CsFe4Te4 [Imm2, #44] by r2SCAN+DMFT at 600 K with a fixed double counting → resistivity change with the assumed scattering rate scaled by 0.1 2 %, DMFT power factor in the paramagnetic state at 600 K 0.1 μW/(cm K²), paramagnetic-state electron thermal conductivity at 600 K from dynamical mean-field theory 1.5 W/m·K
TmGaAl [P-6m2, #187] by DFT (r2SCAN) → mass per unit volume 7.53 g cm⁻³, ΔE vs. competing phases 15 meV/atom, DOS(E_F) 0.32 per eV per atom
Sr2Pd2Al [Immm, #71], (013) surface plane by DFT (r2SCAN) → work function 3.10 eV
CdAs2 [P41212, #92], temperature: 300, bands: hse06, carriers: holes, doping: 19 by perturbation theory (r2SCAN) → high-frequency dielectric constant used as input to AMSET 10.7
NaLiSrMgF6 [P21, #4] by DFT (r2SCAN) → enthalpy of formation -3.62 eV/atom
V2TcFe [Fm-3m] by DFT (r2SCAN) → magnetization M 0.24 μB per atom
KTlGa2Te3 [C2/m] by DD-r2SCANH with spin-orbit coupling → excess of the smallest direct bandgap over the fundamental bandgap at the DD-r2SCANH level 0.29 eV
Cs2KTlF6 [Fm-3m, #225], (110) surface plane by r2SCAN+rVV10 → surface formation energy 0.41 J m⁻²
TlCuO [I4/m] by r2SCAN+U → shear elastic modulus 9 GPa, Young modulus 23 GPa
Ga5P3Se3 [Pmm2, #25] by r2SCAN+rVV10 → enthalpy of formation -0.59 eV/atom
Ca3LaY2Se2S3I2 [R3m, #160] by r2SCAN+rVV10 → enthalpy of formation -2.18 eV/atom
Hf3ZrO8 [Pnnn, #48] by DFT (r2SCAN) → ion-clamped dielectric constant 4.82, lowest optical phonon frequency 64 1/cm, highest zone-centre phonon wavenumber with the longitudinal-optical (LO) correction 733 1/cm
B2S3 [Imm2, #44], temperature: 300 by DFT (r2SCAN) → r2SCAN Boltzmann-transport lattice thermal conductivity κ_l along the best-conducting direction at room temperature 74.50 W/m·K, average lattice thermal conductivity κ_L at room temperature without isotope scattering (Boltzmann transport equation, r2SCAN) 55.29 W/m·K, Γ_4ph/Γ_total of heat-carrying phonons at room temperature (r2SCAN, BTE) 2.2 %, phonon mean free path at 50% cumulative lattice thermal conductivity at room temperature (BTE, r2SCAN) 72.5 nm, κ_ph,a (300 K, r2SCAN BTE) 74.50 W/m·K, component of the lattice thermal conductivity tensor along b at room temperature (DFT-r2SCAN, BTE) 44.00 W/m·K
Sc3GaO6 [R-3, #148], (0001) surface plane by DFT (r2SCAN) → surface formation energy 1.58 J m⁻²
Na2BiTiNb3O4F16 [P1, #1] by r2SCANh → enthalpy of formation -3.20 eV/atom
Mg5Hf9N14 [C2/m] by DFT (r2SCAN) → difference in %R between polarizations (λ = 555 nm) 3 points